DFT results

- initially bare Mo(100), then modified (added S: 5.1 per nm²), recoil ejection of S from the surface, kick along the outward normal to the S atom, which has 5 S-Mo bonds to the surface and is outermost, 0.79 nm² cell at 0 K, one trajectory after a recoil of 7.471 eV: r2SCAN molecular dynamics backward pull on the S atom 8.13 fs into the trajectory 2.22 eV/Å, backward pull on the S atom 17.01 fs into the trajectory 3.09 eV/Å, backward pull on the S atom 25.47 fs into the trajectory 3.29 eV/Å, backward pull on the S atom 37.99 fs into the trajectory 2.76 eV/Å, backward pull on the S atom 54.43 fs into the trajectory 1.21 eV/Å, backward pull on the S atom 71.41 fs into the trajectory 0.80 eV/Å